clean (-111) facet of m-HfO2, etch step F2(g) → F (on 1 Hf) + F (on 2 Hf) (F2 breaking its F-F bond), simulation cell with a 1.31 nm² cross-section parallel to the surface | HSE06-D3(BJ)//r²SCAN+rVV10 (remark: not checked against measurements; other bonds change too) | reaction energy (from the separated reactants to the product) -3.25 eV
Ta(NtBu)(NEt2)3 adsorbed on fluorinated monoclinic ZrO2(-111), with 18.0 F per nm², associative (non-dissociative) adsorption at 0.56 nm⁻² | r²SCAN+rVV10 (remark: not checked against measurements; the surface is metastable, as it has a lower form; a bond of the surface opens) | adsorption energy (negative if bound) -1.68 eV
decomposition of adsorbed MoO(OH)Cl2 to adsorbed MoO2Cl2 and adsorbed H on the silicon-terminated (10-11) face of hexagonal MoSi2 | rev-vdW-DF2 (remark: this method missed its lab check) | activation barrier from the adsorbed reactant 0.63 eV
hexagonal YPdAl (space group P-62m), at the r2SCAN equilibrium geometry | PBEsol + Boltzmann transport with a constant mean free path (remark: the same calculation in r2SCAN missed its lab check; may not be converged; so anisotropic that a polycrystal's value can lie far from the mean) | ordinary weak-field Hall coefficient at 295 K (negative if electron-like) (field along a) 0.722 ×10⁻¹⁰ m³/C | ordinary weak-field Hall coefficient at 295 K (negative if electron-like) (field along c) 0.499 ×10⁻¹⁰ m³/C | ordinary weak-field Hall coefficient at 295 K (negative if electron-like) (averaged over directions) 0.647 ×10⁻¹⁰ m³/C
reactant complex of the gas-phase ligand exchange Ir(acac)(CO)2 + BH3 → IrH(CO)2 + BH2OC(CH3)(CHC(CH3)(O)), singlet; acac: acetylacetonate | ωB97X-D3(BJ) | Ir-O distance (bond that the reaction breaks) 2.03 Å | Ir-O Mayer bond order (bond that the reaction breaks) 1.00 | B-H distance (bond that the reaction breaks) 1.21 Å | B-H Mayer bond order (bond that the reaction breaks) 0.96 | Ir-H distance (bond that the reaction forms) 2.76 Å | Ir-H Mayer bond order (bond that the reaction forms) 0.00
Zr5GeSb3 (space group P6_3/mcm), at the r2SCAN equilibrium geometry | r²SCAN + Boltzmann transport with a constant mean free path (remark: this method missed its lab check) | apparent carrier density from the size of the mean Hall coefficient at 295 K 0.525 ×10²² cm⁻³ | Hall mobility at 295 K per nm of mean free path 4.73 cm²/(V s)
a-Si3N4 surface at coverages of 4.3 nm⁻² for F and 4.3 nm⁻² for NH, reaction N-H* + SiMe3(NMe2) → N-SiMe3* + HNMe2 (SiMe3(NMe2) = (dimethylamino)trimethylsilane), 1.16 nm² surface unit cell, gas-phase pressure of 10 Pa | transition-state theory on r²SCAN+rVV10 (remark: this method missed its lab check on sticking probabilities; its edge-sharing tetrahedra may be unusually reactive; one patch of a glass that a learned potential made; the slab has a lower form) | Arrhenius activation energy of the reaction from the adsorbed state (250 °C) 1.20 eV | log10 of the prefactor of the reaction from the adsorbed state in s⁻¹ (250 °C) 11.7 | log10 of the rate constant of the reaction from the adsorbed state in s⁻¹ (250 °C) 0.2 | log10 of the reverse rate constant in s⁻¹ (250 °C) -2.7 | log10 of the reaction probability per collision (250 °C) -11.6
the gas-phase reaction LaHCl2 → LaCl2 + H | a collision-limit estimate on PBE0-D3(BJ) (remark: not checked against measurements) | log10 of an upper bound on the high-pressure rate constant in s⁻¹ (200 °C) -14.9 | log10 of an upper bound on the high-pressure rate constant in s⁻¹ (300 °C) -9.5 | log10 of an upper bound on the high-pressure rate constant in s⁻¹ (400 °C) -5.8
Ru at the Σ9 (221)[1-10] symmetric tilt grain boundary in bcc Mo, substituting for Mo, 1.12 solute atoms per nm² | r²SCAN + Landauer transport (remark: this method missed its lab check on pure metals' clean boundaries; may not be converged) | specific resistance added to the clean boundary's -0.003 fΩ m² | specific resistance 0.891 fΩ m² | mean electron reflection probability 51.6 % | Landauer conductance per area 0.5790 ×10¹⁵ S/m²
gas-phase dissociative ionization e⁻ + AlH(NEt2) → Al(NEt2) + H⁺ + 2 e⁻ | B2GP-PLYP-D3(BJ)//ωB97X-D3(BJ) (remark: not checked against measurements) | thermochemical threshold energy at 0 K 15.33 eV
α-cristobalite SiO2(101) with 4.9 single silanols per nm², reaction O-Hf(NEtMe)3* + AcOH → O-Hf(NEtMe)2(OAc)* + HNEtMe (co-reactant's ligand exchange; following O-H* + Hf(NEtMe)4 → O-Hf(NEtMe)3* + HNEtMe; the grafted Hf is bonded to one O and one OH of the surface), 1.63 nm² cell | RPBE//r²SCAN+rVV10 (remark: r2SCAN+rVV10 missed its lab check on barriers; a higher saddle may lie on the way; other bonds change too; the saddle may be that of another motion) | reverse barrier (from the adsorbed products) 1.15 eV
5-atom titanium cluster on the bare (001) face of β-Mo2N, unreacted adsorbed state | RPBE (remark: the same calculation in r2SCAN+rVV10 missed its lab check; rests on an intact structure that is metastable against reacting with the surface) | energy of the heaped or upright form less the flat-lying form 0.52 eV